Computed values

With r²SCAN, we obtain for Zr₂Ag₃(100) surface (space group P4/nmm, no. 129) (5.2 Å film) a computed band gap of 0.0 eV.
Calculations on kesterite Cu₂ZnSiS₄ with PBEsol yield a mass density of 4.117 g/cm^3, an average nearest-neighbor distance ⟨dNN⟩ of 2.205 Å and a mean separation ⟨d⟩ between silicon and its 4 closest neighbors of 2.155 Å. In the lab, Cu2ZnSiS4 (orthorhombic wurtz-stannite, Pmn21) shows a density of 3.94 g/cm³ (observed).
Calculations on the (110) surface of BaMg (space group P4/mmm) (12.2 Å film) with LDA yield a surface energy σ of 0.7 J m-2.
Calculations on N replacing C (next to 3 Nb and 2 Ta) in TaNbC₂ (space group P6̄m2, no. 187) (1 in 16) with LDA (remark: doubtful) yield a N(E) within ~0.4 eV of EF of 0.401 states/eV per atom.
With BEEF-vdW, we obtain for a neutral vacancy on the Ge sublattice (site 7 of 9) in Ge₉Si₂C (space group P3m1, no. 156) (48-atom cell, from the pure elements) (remark: doubtful: it includes the strain energy of another functional's geometry) a defect formation enthalpy ΔHf of 1.3 eV.
Calculations on a neutral vacancy on the W sublattice in WPd₆In (space group P4/mmm, no. 123) (32-atom cell, from the pure elements) with LDA (remark: doubtful: it includes the strain energy of another functional's geometry) yield a defect formation enthalpy ΔHf of 0.7 eV.
With HSE06, we obtain for B replacing C (next to 3 Mo and 1 Ta) in TaMoSiC₃ (space group P3m1, no. 156) (1 in 12) (remark: doubtful: the average over energy may be far from the value at the Fermi level itself, and can even change the other way) a N(E) within ~0.4 eV of EF of 0.302 states/eV per atom.
Calculations on Ga substituting for Hg in MgHg2S3 (space group Imm2) (1 in 10) with r²SCAN yield a length of lattice vector a of 4.150 Å, a lattice constant b of 12.35 Å, a lattice parameter c of 5.780 Å, an average bond length at the dopant site (4 nearest neighbors) of 2.313 Å and a ΔV/V (per-atom volumes) of -0.519 %.
With PBEsol, we obtain for K replacing Ca in Ba₂CaTaO₆ (space group C2/m, no. 12) (1 in 4) a N(E) within ~0.4 eV of EF of 0.963 states/eV per atom.
With PBEsol, we obtain for a slab cut parallel to the (100) plane of Mn₃Ga₂Al₂ (about 8 Å thick (on the ordered crystal's own axes), with In for the outermost Al) a net spin moment of 1.1 μB/atom.
Calculations on Ge substituting for Al in MoRu3Al2 (space group P4/mmm) (1 in 8) with AM05 (remark: doubtful: it includes the strain energy of another functional's geometry) yield a ΔE_sub of 0.5 eV.
With BLYP, we obtain for Sc3Au2Al4 (space group C2/m) (remark: doubtful: it includes the strain energy of another functional's geometry) a ΔEf of -0.7 eV/atom.
Calculations on Zr replacing Al (site 1 of 2) in SrAl₄O₇ (space group C2/c, no. 15) (1 in 8) with r²SCAN yield a net spin magnetic moment per cell of 1 μB.
Calculations on double perovskite Sr₂InNbO₆(010) surface (space group P2₁/c, no. 14) (5.8 Å film) with HISS yield an ionization energy of 6.5 eV.
Calculations on NbV₂(101̄0) surface (space group P6₃/mmc, no. 194) (4.4 Å film) with r²SCAN yield a surface energy σ of 2.8 J m-2.
With r2SCAN+rVV10, we obtain for a neutral vacancy on the Cl sublattice (site 1 of 2) in Mn₂Cl₂BrI (space group Cm, no. 8) (24-atom cell) (remark: doubtful: the cell, or its vacuum, may be too small for this result) a mean outward relaxation of the nearest neighbours around the defect of 0.424 Å and a maximum atomic displacement in the host lattice of 0.545 Å.
With MACE-MPA-0 (machine-learned potential), we obtain for a neutral vacancy on the Ti sublattice in TiW₂Mo₄Al (space group R3̄m, no. 166) (32-atom cell, from the pure elements) a defect formation enthalpy ΔHf of 3.7 eV.
With HSE06, we obtain for a neutral O interstitial in Ba3ScTa2O9 (space group P-3m1) (30-atom cell, from the pure elements) (remark: doubtful: it includes the strain energy of another functional's geometry) a defect formation enthalpy ΔHf of -1.6 eV.
With PBEsol, we obtain for a neutral vacancy on the Ca sublattice in Ca₃Sn (space group P6₃/m, no. 176) (24-atom cell) a N(E) within ~0.4 eV of EF of 0.435 states/eV per atom.
With WC, we obtain for Ba₅Cr₅O₁₄ (space group P3̄m1, no. 164) (remark: not the ground state; doubtful: it includes the strain energy of another functional's geometry) a ΔEf of -2.4 eV/atom.
With r²SCAN, we obtain for a neutral Bi-on-Hf antisite in Hf₂Pt₂InBi (space group I4̄2d, no. 122) (24-atom cell, from the pure elements) a defect formation enthalpy ΔHf of 2.8 eV.
Calculations on Mn₅FeCo₆(010) surface (space group Cmmm, no. 65) (6.0 Å film) with HSE06 yield an electron work function of 4.0 eV.
Calculations on a neutral vacancy on the In sublattice in Mg₅ZnIn₂ (space group C2/m, no. 12) (32-atom cell) with LDA yield a N(E) within ~0.4 eV of EF of 0.400 states/eV per atom.
With N12, we obtain for the (11-20) surface of Ta2N (space group P-31m) (7.9 Å film) (remark: doubtful: it includes the strain energy of another functional's geometry) a surface energy σ of 3.5 J m-2.
Calculations on a sheet of GaAlSe2 with vdW-DF2 (remark: doubtful) yield an ionization energy of 5.5 eV.
Calculations on a sheet of Pt2Se3Te (space group P2/m) (1 layer) with rVV10 yield an ionization energy of 5.3 eV.
Calculations on La₅Au (space group P4/mmm, no. 123) with SevenNet-0 (machine-learned potential) yield a B0 of 33 GPa.
With RS-DDH, we obtain for C replacing O (4-fold site) in Zr₃GeO₈ (space group I4̄2m, no. 121) (1 in 16) a computed max. energy gap near EF of 3.067 eV, a computed HOMO-LUMO gap of 3.067 eV, a net spin magnetic moment per cell of 2 μB and a largest atomic spin magnetic moment of 0.776 μB.
With LDA, we obtain for Li₄SSe(101) surface (space group P4/mmm, no. 123) (10.0 Å film) an E_vac − E_CBM of 1.5 eV.
With TM, we obtain for a neutral vacancy on the Ir sublattice in RuIrCu₂Al₈ (space group P422, no. 89) (48-atom cell, from the pure elements) (remark: doubtful: it includes the strain energy of another functional's geometry) a defect formation enthalpy ΔHf of 2.4 eV.
Calculations on Hf₄ZrC₂N₃(100) surface (space group C2/m, no. 12) (18.6 Å film) with r²SCAN yield an average nearest-neighbor distance ⟨dNN⟩ of 2.200 Å, a film thickness (nucleus to nucleus) of 17.43 Å and a shortest interatomic distance d_min of 2.017 Å.
Calculations on the (100) surface of YPt2GaSi (space group P4/nmm) (8.3 Å film) with BEEF-vdW yield an electron work function of 4.4 eV.